DFT results

[PBE] Pb4Ga (I4/mmm, tetragonal): volume = 29.4 Å³ per atom
[PBEsol] BaPbFeBiO6 (F-43m, cubic), ISPIN = 1: lattice constant a = 8.163 Å, density = 8.612 g/cm³, mean distance to the nearest neighbour = 2.112 Å
[r2SCAN] Nb2S3Se, sheet, +4.8% biaxial strain in its plane: density of states within about 0.2 eV of the Fermi level = 0.761 states/eV per atom, energy relative to the unstrained cell = 62.86 meV/atom, mean in-plane stress, positive in tension = 5.799 N/m
[PBE] VN (P63/mmc): density of states within about 0.2 eV of the Fermi level = 0.397 states/eV per atom, mean Fermi velocity = 2.663 10⁵ m/s, energy relative to the WC type structure = 104.1 meV/atom
[PBEsol] In2Al3As5 (R3m), -4.5% biaxial strain in the (0001) plane, other dimensions held: mean distance to the nearest neighbour = 2.426 Å, shortest distance from As to its first shell of neighbours = 2.394 Å, longest distance from As to its first shell of neighbours = 2.570 Å
[PBE] Ge3SiO8 (Cmmm, orthorhombic), (100) biaxial strain, ε = +0.5%: static permittivity = 15.0
[r2SCAN] ScTaO4 (P-4m2, tetragonal), in the unit cell of YTaO4 (remark: doubtful): hole mass (harmonic mean over directions) = 1.742 m_e
[PBE] Cu4In3GaO8 (P2/m), at 12 GPa (remark: doubtful): hole mass (harmonic mean over directions) = 1.161 m_e